First-principles data

Crystal; System; Method; Remark; Result
CH3F adsorbed on bare Ru(0001); coverage 0.99 per nm², intact; r2SCAN+rVV10; -; "sum of the net atomic Bader charges over the adsorbate -0.03 e; adsorption-induced work function change -0.70 eV"
O-precovered Mo(110) (6.2 O per nm²) with adsorbed MoO₂Cl₂; 1.12 nm² surface supercell; rev-vdW-DF2; "the layer rearranges into a higher form than its reference, and a lower one may exist; an adsorbed state may be short-lived; it may split as it lands"; "Bader net charge Q_ads -2.06 e; work function change upon adsorption, ΔΦ 0.20 eV; highest harmonic wavenumber of the adsorbate 524 cm⁻¹"